Calculated properties

Formula  Space group  System  Method  Remark  Result
wurtzite-structure AlN with 16.7% of its cation sites occupied by Y  -  (0001) film at +2% biaxial strain, one quasi-random Al40Y8N48 cell  DFT-LDA  not checked against measurements  unit-cell edge length a 3.270 Å; unit-cell edge c 4.939 Å
cubic Sc2O3  Ia-3  interstitial As, with the pure elements as reservoirs  HSE06 hybrid DFT  a lower state may be missing; an unsure finite-size correction; not checked against measurements  formation energy E$_{f}$ of the defect with charge +5 for a Fermi level at the top of the valence band -6.47 eV
silicon (100)-(2×1) surface passivated with one OH and one H per dimer, OH groups in a line on one side of the dimer row  -  reaction O-H* + O-MoO2Cl* → (O)2MoO2* + HCl (later ligand exchange; following O-H* + MoO2Cl2 → O-MoO2Cl* + HCl; the grafted Mo is bonded to one O of the surface), 1.18 nm² cell  r2SCAN+rVV10  this method missed its lab check on barriers  forward reaction barrier, E$_{a}$,fwd 0.85 eV; E$_{b}$,rev referenced to the adsorbed products 0.34 eV
reaction MoH(Cp)* → Mo(Cp)* + H* on Si-terminated hexagonal MoSi2(10-11)  -  -  r2SCAN+rVV10//rev-vdW-DF2  this method puts whole depositions too far uphill  reaction energy at infinite separation of the adsorbed species -0.06 eV
gaseous MgHCl  -  name: chlorohydridomagnesium  ωB97M-V without VV10//ωB97X-D3(BJ)  not checked against measurements  rotationally averaged electronic polarisability in the static limit 6.26 Å^3
GaAs  F-43m  S on As's site at the As core of the 30° Shockley partial, Burgers vector 1/6⟨112⟩, line along ⟨110⟩, glide plane (111), core structure: glide set, with its core atoms paired along the line, one defect per 16.0 Å of line  r2SCAN meta-GGA  -  distance between S and its closest neighboring atom at the core, charge -1 2.33 Å; q_Löwdin(S) at the dislocation core, defect charge q = -1 -0.21 e; distance from the dislocation core center to the most stable site, q = -1 1.0 Å; excess Voronoi volume, in the undecorated dislocation core, of the lowest-energy site for defect charge -1 5.3 %
reaction Co(CH$_{3}$)Cl* + H* → CoCl* + CH$_{4}$* on the Co(0001) surface  -  -  harmonic transition-state theory on rev-vdW-DF2  this method missed its lab check on barriers; the saddle is only one stage's, and another may be higher; DFT didn't follow the whole path  log10 of the forward rate constant in s⁻¹ at 200 °C, per site at unit coverages 5.3; log10 of the forward rate constant in s⁻¹ at 300 °C, per site at unit coverages 6.9; log10 of the forward rate constant in s⁻¹ at 400 °C, per site at unit coverages 8.0; log10 of the reverse rate constant in s⁻¹ at 300 °C, per site at unit coverages 6.4
amorphous InGaZnO_x (In/Ga/Zn molar ratio 1/3/2)  -  Ga atom (neighbours O at 1.81, 1.85 and 1.85 Å; H at 1.64 Å; nearest metal Ga at 3.06 Å; 1.64 Å from the defect) at an O vacancy holding two H (charge 0; as two H on metals; the missing O was bonded to 2 Ga and 1 Zn; nearest metals Ga at 1.7 Å, Zn at 2.0 Å, Ga at 2.0 Å, Ga at 3.1 Å and In at 3.4 Å)  LAK ΔSCF on r2SCAN geometries  not checked against measurements; a learned potential made the glass  Ga 2p core-level binding energy shift relative to the Ga average in the defect-free film 0.00 eV